{"compound": "tetragonal zinc lanthanum nitride ZnLa₂N₂", "space_group": "I4/mmm, no. 139", "method": "SOGGA", "ΔEf [eV/atom]": -1.06}
{"compound": "cubic In₃Li intermetallic", "space_group": "Pm-3m, no. 221", "system": "fixed In₃Ga cell", "method": "PBEsol", "remark": "doubtful: the k-mesh, or the interpolation on it, may be too coarse", "near-Fermi-level density of states (DOS, window half-width ≈ 0.2 eV) [states/eV per atom]": 0.480, "Fermi-surface average of vF [10⁵ m/s]": 10.13}
{"compound": "tetragonal ordered Hf₁.₅Zr₀.₅Sn", "space_group": "P-4m2, no. 115", "system": "-1.5% biaxial strain parallel to (001)", "method": "PET-OMat-S (machine-learned potential)", "remark": "without LO-TO splitting", "highest Γ-point phonon frequency [cm⁻¹]": 223}
{"compound": "cubic AuAgCuZn intermetallic", "space_group": "F-43m, no. 216", "method": "r2SCAN", "ΔEf [eV/atom]": -0.09}
{"compound": "tetragonal TiW₃ intermetallic", "space_group": "P4/mmm, no. 123", "method": "OFR2", "computed electronic band gap [eV]": 0.00}
{"compound": "tetragonal hafnium titanium aluminum boride HfTi₂AlB", "space_group": "P4/mmm, no. 123", "method": "LDA", "min. optical phonon freq. at Γ (imag. as negative) [cm⁻¹]": 158.4}
{"compound": "trigonal rubidium lithium tin chloride RbLiSnCl₆", "space_group": "P312, no. 149", "system": "+1.6% biaxial strain parallel to (0001)", "method": "PET-OMat-S+D3(BJ) (machine-learned potential)", "min. optical phonon freq. at Γ (imag. as negative) [cm⁻¹]": 42.06}
{"compound": "tetragonal RuCoGa₂ intermetallic", "space_group": "P4/mmm, no. 123", "system": "fixed RuPtGa₂ cell", "method": "r2SCAN", "average nearest-neighbour interatomic distance [Å]": 2.633, "mean distance d_avg of the 14 nearest atoms from the Co site [Å]": 2.807}